Formula; Case; Method; Remark; Result
amorphous SiO2 with 4.1 OH per nm²; "N atom (in C8H25MoN4; bonded to 2 C and Mo; one of 3 alike) of reacted Mo(NMe2)4 (turned into C8H25MoN4 (with H from the slab, on O)), coverage 0.69 per nm²"; r²SCAN ΔSCF on r²SCAN+rVV10 geometries; "not checked against measurements; one small patch, and a learned potential made the glass; the surface is metastable, as it has a lower form; other products may be lower"; "core-level N 1s binding-energy shift (relative to N bonded to 2 C and Mo in gaseous Mo(NMe2)4) -0.10 eV; initial-state part of the N 1s shift (relative to N bonded to 2 C and Mo in gaseous Mo(NMe2)4) 0.58 eV; final-state (screening) part of the N 1s shift (relative to N bonded to 2 C and Mo in gaseous Mo(NMe2)4) -0.68 eV"
baddeleyite-type hafnium oxide; La substituting for Hf (La(Hf)), charge 0, spin 1/2, about C1 symmetry, nucleus: O with 3 Hf at 2.05 to 2.14 Å, 4.93 Å from the atom with the most spin; hybrid DFT (HSE06); -; "¹⁷O Fermi contact term -2.20 MHz; uniaxial hyperfine constant b of the oxygen-17 nucleus (A∥ = a + 2b) -2.60 MHz; nuclear quadrupole coupling constant of ¹⁷O 0.80 MHz; quadrupole asymmetry parameter 0.83; spin density integrated over the atom's Voronoi cell 0.014 electrons; atomic p spin population ρ_p (PAW sphere) 0.012 electrons"
rutile germanium dioxide; Hf substituting for Ge (Hf(Ge)); r²SCAN with HSE06 band edges; -; only stable charge state 0.00 e
N(CH3)3 adsorbate on Al3Ta(110), Al-terminated; -; r²SCAN+rVV10//rev-vdW-DF2; the same calculation in rev-vdW-DF2 missed its lab check; "binding energy to the surface (negative if bound) -1.17 eV; formation energy w.r.t. CH4(g) + NH3(g) + H2(g) 1.79 eV"
single Pt-for-Si substitution 0.5 Å deep in the Si/Ti-terminated C54-TiSi2(131) slab; a < b < c setting; BEEF-vdW on rescaled rev-vdW-DF2 geometries; the same calculation in rev-vdW-DF2 missed its lab check on pure metals; "substitutional formation energy E_form (Pt supplied by solid platinum, Si removed to solid silicon) -0.50 eV; E_seg (vs. equivalent site 4.6 Å deep, negative when this site is preferred) -1.37 eV"
PH3 adsorbed on TiN(111), with a full layer of O in the places of the next N, and H on one O in three; coverage 1.08 per nm², intact; r²SCAN+rVV10; an idealized termination; "closest-contact distance between adsorbate P and surface H atoms not bonded to each other 2.37 Å; largest-magnitude change in P-H bond length on adsorption (signed) -0.006 Å"
a single Ru adatom on W(110) with Pb in a quarter of its top layer; -; RPBE; "the same calculation in r2SCAN+rVV10 missed its lab check on metal adatoms; the adatom is metastable, as it's lower once it enters or rearranges the surface; the added element's arrangement is assumed"; adatom adsorption energy, E_ads = E(slab+atom) − E(slab) − E(atom) -5.245 eV
Si0.5Ge0.5(100)-(2×1), with one H on each dimer atom, after replacing 6.5 H per nm² by Br; removal of one surface atom as GeBr(g), 1.23 nm² cell; RPBE//r²SCAN+rVV10; "not checked against measurements; an upper bound; one random arrangement of the alloy"; minimum removal energy over the sites sampled, any ligands coming from the surface 3.58 eV
elementary step MoOCl4* → MoCl4* + O* on Cl-covered Mo(110) with 8.0 preadsorbed Cl atoms per nm²; cell cross-section 1.12 nm^2; r²SCAN+rVV10//rev-vdW-DF2; "the same calculation in rev-vdW-DF2 missed its lab check on clean surfaces' barriers; the layer rearranges into a higher form than its reference, and a lower one may exist; it binds differently on the clean surface"; transition-state destabilisation relative to the clean surface, both energies referenced to the gas (positive = less stable) 5.00 eV
gaseous TiCl2I; name: dichloroiodotitanium; PBE0-D3(BJ)//ωB97X-D3(BJ); "not checked against measurements; probably a little low, as the bonds to iodine come out too short"; "EA_v 1.87 eV; E(neutral) − E(anion) at the anion's equilibrium geometry 2.61 eV"
C dangling bond bonded to three Si atoms near the interface between nitrided SiO2 and the polar faces of 4H-SiC; 1.0 Å into the 4H-SiC from interface 2, the C face, (000-1), of 4H-SiC against nitrided SiO2; TASK; "one site in one model; the same calculation in HSE06 failed its lab check"; trap energy E_T − E_V for the 0/-1 transition, with E_V of 4H-SiC 1.33 eV
neutral Zr atom interacting with a neutral Ag atom in vacuum; lowest electronic state found, interaction energy divided by the bare nuclear Coulomb repulsion; scalar-relativistic r²SCAN; "not checked against measurements; r2SCAN's free Zr atom has a configuration that isn't the lowest in CCSD(T)"; "ratio of the interatomic potential to the unscreened nuclear Coulomb repulsion at 1.1 Å 0.00516; ratio of the interatomic potential to the unscreened nuclear Coulomb repulsion at 1.2 Å 0.00361; ratio of the interatomic potential to the unscreened nuclear Coulomb repulsion at 1.3 Å 0.00253; ratio of the interatomic potential to the unscreened nuclear Coulomb repulsion at 1.4 Å 0.00176; ratio of the interatomic potential to the unscreened nuclear Coulomb repulsion at 1.5 Å 0.00122; ratio of the interatomic potential to the unscreened nuclear Coulomb repulsion at 1.6 Å 0.000836"